compound  space group  method  remark  ΔE_f [eV atom⁻¹]
Hf4Ti4C5  No. 160  GGA-PBEsol  -  -0.79
Ag2Zn3Ga2  No. 12  GGA-PBEsol  doubtful: it relaxed to a cell whose proportions differ from the given one's by over 8%  0.00
Ca5Se4Te  No. 87  PBEsol+D3  doubtful: it includes the strain energy of another functional's geometry  -2.07
BaLaNO  R3m  GGA-PBEsol  -  -1.94
Ta2W3  No. 123  PET-OMAD-S (machine-learned potential)  -  -0.07
UFe2Si2  No. 139  LDA  doubtful: it includes the strain energy of another functional's geometry  -0.58
Mg2Cd2Se3Te  No. 5  r2SCAN+rVV10  doubtful: it includes the strain energy of another functional's geometry  -1.00
Mg2Zn3S5  No. 5  r²SCAN  -  -1.25